Calculated properties

formula	symmetry	theory	magnetic moment per atom [Bohr magnetons per atom]
YFeGa$_{2}$	Cmmm, No. 65	DFT (r2SCAN)	0.0